Calculated properties

BeCdGeTe4 (I-4) | r2SCAN | hole effective mass (harmonic mean over directions) 0.244 mₑ
Ba$_{3}$Ta$_{2}$O$_{8}$ (barium tantalum oxide) (R$\bar{3}$m, no. 166) | MS-B86bl | mean atomic volume 18.1 Å³/atom
BiCa$_{4}$Te$_{2}$Br (I4/mmm, no. 139), pressurized to 2 GPa | SOGGA11 | mean atomic volume 31.8 Å³/atom
1T-vanadium ditelluride (P$\bar{3}$m1, no. 164), biaxially strained by -1.5% in the (0001) plane | r²SCAN+D3(BJ) | cell parameter a 3.642 Å | cell length c 6.659 Å | ρ 6.646 g/cm^3 | mean nearest-neighbor separation 2.703 Å | minimum distance from Te to its nearest neighbors 2.703 Å | distance from Te to its farthest first-shell neighbor 2.703 Å; vs expt.: unstrained VTe2 (CdI2 type, P-3m1): a = 3.689, c = 6.405 Å
In3GaP3As (Pm), at 4 GPa | PBEsol | calculated direct band gap 0.677 eV
CoSnSi (P21/m) | HSE06 | E$_{form}$ 0.02 eV atom⁻¹
AlBP2 (R3m), at 3 GPa | N12-SX | calculated direct band gap 2.643 eV
ZrNi2Sn (P63/mmc) | MACE-MPA-0 (machine-learned potential) | bulk elastic modulus 162 GPa
Ca$_{3}$MoO$_{6}$ (calcium molybdenum oxide) (R3, no. 146) | r2SCAN | ρ 3.908 g/cm^3 | mean nearest-neighbor separation 2.034 Å | cell parameter a 5.653 Å | cell length c 14.38 Å | average distance from the Ca site to its 6 nearest neighbors 2.360 Å
MoPt2-type Ni$_{2}$V, biaxially strained by -2.4% in the (001) plane | MEAM (force field) (remark: doubtful: it relaxed to a cell whose proportions differ from the given one's by over 8%) | lowest zone-center optical phonon frequency (negative if imaginary) 213.0 cm-1
Hf$_{3}$TiIn intermetallic (Imm2, no. 44), +2% strain applied along the [100] axis | HSE06 | mean atomic volume 21.4 Å³/atom
silicon dioxide (SiO$_{2}$) (C2, no. 5), biaxially strained by -1.6% in the (010) plane | PBEsol | E(ε) − E(0) 1.978 meV/atom | half-trace of the in-plane stress tensor (compression negative) -1.253 GPa
Ga4BSb5 (Imm2) | PET-OMAD-S (machine-learned potential) | Hill-averaged shear modulus G$_{H}$ 30.41 GPa | Young's modulus (Voigt–Reuss–Hill average) 76.97 GPa | VRH Poisson's ratio 0.266 | calculated Vickers hardness (empirical relation) 4.591 GPa | polycrystalline longitudinal elastic wave velocity v$_{l}$ 4.074 km s⁻¹ | polycrystalline transverse sound velocity 2.301 km s⁻¹
Hf$_{2}$As$_{3}$S (P4mm, no. 99) | revTPSS | E$_{form}$ -0.99 eV atom⁻¹
ZrNbSn intermetallic (I4/mmm, no. 139), biaxially strained by +1% in the (110) plane | PBEsol (remark: without LO-TO splitting) | highest phonon wavenumber at q = 0 (without LO–TO splitting) 238 cm-1
La$_{3}$In$_{2}$Ga intermetallic (P$\bar{3}$m1, no. 164), -0.75% strain applied along the [11$\bar{2}$0] axis | r2SCAN | lowest zone-center optical phonon frequency (negative if imaginary) 59.07 cm-1
V$_{3}$CrB$_{2}$ (vanadium chromium boride) (Fmm2, no. 42) | r2SCAN | calculated bandgap 0.00 eV
copper germanide (Cu$_{3}$Ge) (I4/mmm, no. 139) | r²SCAN+rVV10 | mean atomic volume 12.2 Å³/atom
MgCd$_{2}$Se$_{3}$ (magnesium cadmium selenide) (P3m1, no. 156) | PBEsol | lowest zone-center optical phonon frequency (negative if imaginary) 21.95 cm-1 | κ$_{l}$,avg (300 K) 4.985 W/(m K) | phonon thermal conductivity κ$_{ph}$ in the plane normal to c at 300 K 5.652 W/(m K) | κ$_{l}$,avg (300 K, no isotope scattering) 5.109 W/(m K)
Mg$_{4}$STe$_{3}$ (Cm, no. 8), biaxially strained by +2% in the (001) plane | rMS-RPBEl | mean atomic volume 32.2 Å³/atom
1T-hafnium disulphide (P$\bar{3}$m1, no. 164), pressurized to 8 GPa | HSE06+D3 | calculated bandgap 1.01 eV; vs expt.: HfS2 (P-3m1) at ambient pressure: band gap = 2.0 eV (indirect)
Ca4N2HCl (R-3m) | r2SCAN | calculated bandgap 2.58 eV
Co4NbV3 (I4/mmm) | r2SCAN | ρ 8.295 g/cm^3 | mean nearest-neighbor separation 2.549 Å | cell parameter a 5.256 Å | cell length c 6.978 Å | avg. distance from V to its 12 NNs 2.575 Å | avg. distance from Nb to its 12 NNs 2.575 Å
Hf$_{3}$TiS$_{8}$ (hafnium titanium sulfide) (C2/m, no. 12) | r2SCAN | mean atomic volume 21.4 Å³/atom